At the optB86b-vdW level, a sheet of 4H-SnS2 (P63mc) (2 layers) shows a VBM depth below vacuum of 6.86 eV. Experimentally, SnS2 (P-3m1) has an ionisation energy of 6.44 eV (single crystal, 300 K, slight surface contamination, possible band bending, XPS).
According to r2SCAN, the (010) face of HfZrO$_4$ (Pmmn, no. 59) (8.9 Å thick film) has a VBM depth below vacuum of 5.30 eV.
According to LDA, the (100) surface of HfO2 (Pca21) (10.5 Å film) has a VBM depth below vacuum of 7.22 eV.
At the LDA level, a 2D form of TiSSe (P$\bar{3}$m1, no. 164) (thickness 1 layer) (remark: doubtful: the reference from which the result counts may be unsound) shows a VBM depth below vacuum of 6.36 eV.
At the PBE+D3(BJ) level, a 2D form of WMo$_2$S$_6$ (Cm, no. 8) (thickness 1 layer) shows a VBM depth below vacuum of 5.81 eV.
At the HSE06 level, the (001) face of rutile-type CaBr$_2$ (11.0 Å thick film) shows a VBM depth below vacuum of 7.08 eV.
According to WC, the (010) surface of Bi4PO4Cl (C2/m) (7.8 Å film) has a VBM depth below vacuum of 4.48 eV.
According to PBEsol, a 2D form of WMoTe$_2$Se$_2$ has a VBM depth below vacuum of 4.95 eV.